DFT results

gaseous ZrH(vinyl)3⁺, doublet, rearranged, cation of: hydridotrivinylzirconium; ωB97X-D3(BJ); Hirshfeld charge of the zirconium atom 0.71 e; Hirshfeld spin density on Zr 0.35